Simulation summary

At the transition-state theory on rev-vdW-DF2//r2SCAN+rVV10 level, the reaction LaCp3 → C15H14La* + H* (by C-H scission, on the surface's metal atoms; LaCp3 = tris(cyclopentadienyl)lanthanum) at a full inhibitor layer of aniline (bound by aniline → C6H6N* + ½ H2; 4.5 per nm²) on clean (100) surface of TiN (in-plane cell area 1.78 nm², pressure of the gas 10 Pa) (remark: not checked against measurements; other bonds change too; with estimated vibrations) shows a log10 of the back-reaction rate constant in s⁻¹ at 250 °C of 12.9 and a log10 γ (γ = reaction probability per collision) at 250 °C of -27.6.